gas-phase reaction GaH3(C2H4) → GaH3 + C2H4 by a collision-limit estimate on r2SCAN-D4//PBE0-D3(BJ) (remark: not checked against measurements; a ligand is only loosely held) -> log10 of the upper-bound first-order rate constant (s⁻¹) in the high-pressure limit at 200 °C 11.4, log10 of the upper-bound first-order rate constant (s⁻¹) in the high-pressure limit at 300 °C 12.2, log10 of the upper-bound first-order rate constant (s⁻¹) in the high-pressure limit at 400 °C 12.7
dissociative electron ionisation of isolated Fe(CO)3(NH3) (products: Fe(CO)2(NH3), CO⁺, 2 e⁻) by r2SCAN-D4//ωB97X-D3(BJ) (remark: not checked against measurements) -> thermochemical onset at 0 K 15.66 eV
pristine tungsten (110) substrate, surface W atom (bonded to 10 W, and to N of the adsorbate; 0.1 Å above the adsorbate-free surface's top heavy atom; one of 2 alike) beside reacted Hf(NMe2)4 (split into C8H23HfN4 (on W) and H (on W)), adsorbed at an areal density of 0.88/nm² by r2SCAN+rVV10 (remark: other products may be lower) -> shortest W–W bond length 2.74 Å, maximum bond distance r_max(W–W) 3.21 Å, bond length between surface W and adsorbate N 2.29 Å
breakdown of CCHCHCCHCC already adsorbed on molybdenum (110) into CHCCHCC* and CHC* by optB88-vdW//rev-vdW-DF2 (remark: the same calculation in rev-vdW-DF2 missed its lab check) -> activation barrier relative to the adsorbed reactant 1.09 eV
monoclinic HfO2, lithium interstitial, defect charge +1, conc. 1E20 cm-3, temp. 300 K, relaxation-time approx., w/o free-carrier scattering by HSE06 (partly with r2SCAN force constants) + T-matrix and Boltzmann transport (remark: the same calculation in r2SCAN missed its lab check on dopants that give free carriers; the defect's scattering is probably a little low; the host's anharmonic force constants fit less well than usual; rough, as an atom is too loosely held to be harmonic) -> frequency below which phonons carry 50% of the heat 2.2 THz, mean free path below which phonons carry 50% of the heat 42 nm
low-density a-InGaZnO4 (ρ = 4.75 g/cm³), O atom (bonded to 2 Ga and 1 Zn at 1.83 to 1.90 Å), pristine, quenched model 3 by LAK on r2SCAN geometries (remark: such values missed their lab check; a learned potential made the glass) -> C_Q (e²qQ/h) of ¹⁷O 4.10 MHz
Ni2NbSn (space group No. 225), cell and coordinates from the r²SCAN meta-GGA by r2SCAN (remark: the lattice has imaginary phonons at 295 K in one or more functionals) -> Fermi velocity averaged over the Fermi surface 4.77 ×10⁵ m/s
amorphous Ta2O5 surface with an OH density of 4.7 nm⁻², bis(ethylcyclopentadienyl)ruthenium adsorbed on a full inhibitor layer of trimethoxy(propyl)silane (bound by Si(nPr)(OMe)3 + H* → SiC5H13O2* + CH4O; 1.6 per nm²), surface cell area 1.27 nm², p = 10 Pa by transition-state theory on HSE06-D3(BJ)//r2SCAN+rVV10 (remark: not checked against measurements; one patch of a glass that a learned potential made; the slab has a lower form; with estimated vibrations) -> log10 θeq of the intact molecule at 250 °C, neglecting reactions -5.2
F⁻-induced Si–N bond scission in Si(NH2)(OH)2-NHSiH3 (a cluster representing silicon nitride) in water, with 3 extra explicit water molecules and 1 M etchant, via an associative route by r2SCAN-D4/SMD//B3LYP-D4 (remark: this method missed its lab check; in ωB97M-V/SMD it lies below a neighboring minimum, so is no barrier from that side) -> free energy of the Si–N bond-breaking transition state TS4 relative to the isolated reactants at 25 °C 37.3 kJ mol⁻¹
Si dangling-bond center (•Si≡N3) with its Si replaced by B near the interface between SiO2 and the underlying Si3N4, 2.0 Å from interface 1 on the amorphous Si3N4 side by r2SCAN (remark: one site in one model; shallow levels aren't counted) -> equilibrium charge state over the entire bandgap of amorphous Si3N4 0.00 e
Hf5NiSb3 (space group No. 193), cell and coordinates from the r²SCAN meta-GGA by HSE06 -> Fermi velocity averaged over the Fermi surface 4.62 ×10⁵ m/s
(111)-oriented CoSi2 with a bare surface ending in the atomic planes Si, Co, Si, I atom (bonded to Co and Si of the surface; one of 2 alike) of reacted SiH2I2 (split into SiH2 (on Co and Si) and 2 × I (on Co and Si)), adsorbed at an areal density of 0.91/nm² by r2SCAN+rVV10 (remark: other products may be lower) -> I–Co bond length to the surface 2.62 Å, I–Si bond length to the surface 2.76 Å, z coordinate relative to the highest non-hydrogen atom of the slab without adsorbate 2.0 Å
[Cu(H2O)6]²⁺ + C2H6O2 ⇌ [Cu(C2H6O2)(H2O)5]²⁺ + H2O in water, ligand, in any protonation state: ethylene glycol by r2SCAN-D4/SMD//B3LYP-D4 with no outer waters (remark: the same calculation in ωB97M-V/SMD missed its lab check; the method's mean absolute error on like measurements is 8.8 log units) -> log10 of the stability constant at 25 °C 0.8
SiO2(101) surface (α-cristobalite) bearing 4.9 OH/nm² as single silanols, reaction O-InMe2* + O3 → O-InMe(CH2-OOOH)* (oxidant's insertion; following O-H* + InMe3 → O-InMe2* + CH4; the grafted In is bonded to one O and one OH of the surface), A = 1.63 nm² per surface cell by transition-state theory on rev-vdW-DF2//r2SCAN+rVV10 (remark: not checked against measurements; an electron probably moves on adsorption; one determinant describes ozone poorly; the surface has already gained unpaired spins) -> log10 of the rate constant in s⁻¹ from the adsorbed state at 100 °C 3.8, log10 of the rate constant in s⁻¹ from the adsorbed state at 200 °C 5.7, log10 of the rate constant in s⁻¹ from the adsorbed state at 300 °C 7.0, log10 of the rate constant in s⁻¹ from the adsorbed state at 400 °C 7.9
tungsten on the indium site near the interface of a-Al2O3 on a-In3GaZn2O8, 6.5 Å from interface 1 on the amorphous In3GaZn2O8 side by TASK (remark: one site in one model; shallow levels aren't counted) -> most stable defect charge state with the Fermi energy at the amorphous In3GaZn2O8 valence-band edge 3 e, q at EF = E_CBM of amorphous In3GaZn2O8 2 e
V_O + N near the interface of a-SiO2 on a-InGaZnO4 (model 2), 1.3 Å from interface 2 on the amorphous InGaZnO4 side by TASK (remark: one site in one model; the glass itself may hold the carrier; includes a wider rearrangement of the stack; the same calculation in HSE06 missed its lab check) -> Fermi level above the amorphous InGaZnO4 VBM at which charge states +3 and +2 have equal formation energy 0.96 eV